DFT results

PdSi<sub>4</sub>P<sub>4</sub> (space group No. 1) (calculated at 600 K) was studied in DFT-r2SCAN, where its lattice thermal conductivity along the a axis equals 5.2 W m-1 K-1, its κ<sub>ph</sub> ∥ b equals 5.2 W m-1 K-1 and its lattice thermal conductivity κ<sub>l</sub> in the c direction equals 6.0 W m-1 K-1.
Within DFT-r2SCAN, YIn(PO<sub>4</sub>)<sub>2</sub> (space group No. 119) (calculated at 600 K) is found to have a lattice thermal conductivity along the a axis of 3.3 W m-1 K-1, a κ<sub>ph</sub> ∥ b of 3.3 W m-1 K-1 and a lattice thermal conductivity κ<sub>l</sub> in the c direction of 4.4 W m-1 K-1.
Within r2SCAN+rVV10, MgSb<sub>2</sub>Te<sub>4</sub> (space group No. 166) (calculated at 300 K) is found to have a lattice component of thermal conductivity (κ<sub>l</sub>) of 1.6 W m-1 K-1, a lattice thermal conductivity κ<sub>pure</sub> of isotopically pure material of 1.6 W m-1 K-1, a lattice thermal conductivity κ<sub>L</sub> for 100 nm grains of 1.2 W m-1 K-1, a thermal diffusivity α (lattice only) of 1.2 mm²/s, a volumetric heat capacity at constant volume of 1.30 MJ/(m³ K) and an anharmonic phonon line width in % of frequency (heat-capacity-weighted average) of 3.8.
SrSiTeO6 (space group P312) (at 300 K) was studied in DFT-r2SCAN, where its lattice component of thermal conductivity (κ<sub>l</sub>) equals 11 W m-1 K-1, its lattice thermal conductivity κ<sub>pure</sub> of isotopically pure material equals 11 W m-1 K-1, its lattice thermal conductivity κ<sub>L</sub> for 100 nm grains equals 7.0 W m-1 K-1, its thermal diffusivity α (lattice only) equals 4.8 mm²/s, its volumetric heat capacity at constant volume equals 2.22 MJ/(m³ K) and its anharmonic phonon line width in % of frequency (heat-capacity-weighted average) equals 0.94.
Hf2Ru3Sb2 (space group R3m) (at 300 K) was studied in DFT-r2SCAN, where its lattice thermal conductivity along the a axis equals 11 W m-1 K-1, its κ<sub>ph</sub> ∥ b equals 11 W m-1 K-1 and its lattice thermal conductivity κ<sub>l</sub> in the c direction equals 9.3 W m-1 K-1.
Within r2SCAN+rVV10, Cs<sub>2</sub>IrOCl<sub>5</sub> (space group No. 63) (calculated at 300 K) is found to have a lattice thermal conductivity along the a axis of 0.55 W m-1 K-1, a κ<sub>ph</sub> ∥ b of 0.35 W m-1 K-1 and a lattice thermal conductivity κ<sub>l</sub> in the c direction of 0.40 W m-1 K-1.
MgFeGe2O6 (space group C2/c) (at 600 K) was studied in r2SCAN+U, where its lattice component of thermal conductivity (κ<sub>l</sub>) equals 5.1 W m-1 K-1, its lattice thermal conductivity κ<sub>pure</sub> of isotopically pure material equals 5.1 W m-1 K-1, its lattice thermal conductivity κ<sub>L</sub> for 100 nm grains equals 3.8 W m-1 K-1, its thermal diffusivity α (lattice only) equals 1.5 mm²/s, its volumetric heat capacity at constant volume equals 3.39 MJ/(m³ K) and its anharmonic phonon line width in % of frequency (heat-capacity-weighted average) equals 3.2.
Within DFT-r2SCAN, alpha-quartz GeO2 (space group P3121) (at 600 K) is found to have a lattice thermal conductivity along the a axis of 2.3 W m-1 K-1, a κ<sub>ph</sub> ∥ b of 2.3 W m-1 K-1 and a lattice thermal conductivity κ<sub>l</sub> in the c direction of 4.8 W m-1 K-1.